First-principles data

Task: estimate the HSEsol result for CuMgBeAlS4 (Pc).
Answer: magnetic moment per atom 0.00 μB per atom

Task: estimate the r²SCAN+rVV10 result for Al1 Cs1 O2 (Fd-3m).
Answer: magnetic moment per atom 0.00 μB per atom

Q: What does r²SCAN+rVV10 give for tetragonal CaTiO3 (I4/mcm)?
A: The magnetic moment per atom is 0.00 μB per atom.

Task: estimate the r2SCAN result for Ir1 Os3 Sc2 Ta1 Zr1 (Pmm2).
Answer: magnetic moment per atom 0.00 μB per atom

Q: What does r2SCAN give for Ge4 K3 Na1 O6 (R3)?
A: The magnetic moment per atom is 0.00 μB per atom.

Task: estimate the r2SCAN result for P1 Sr2 (R-3m) (remark: the magnetic order is undecided).
Answer: magnetic moment per atom 0.26 μB per atom

Q: What does r2SCAN give for Zn2Be5O7 (C2)?
A: The magnetic moment per atom is 0.00 μB per atom.

Q: What does r²SCAN+rVV10 give for Bi4 In3 Rh3 (Im-3m)?
A: The magnetic moment per atom is 0.00 μB per atom.